Computed values

[WC] Al3CoNi2 (space group P-3m1): calculated energy gap = 0.00 eV